Calculated properties

BaSnS3 in P63/mmc; PET-OMAD-S (machine-learned potential); formation energy: -1.10 eV per atom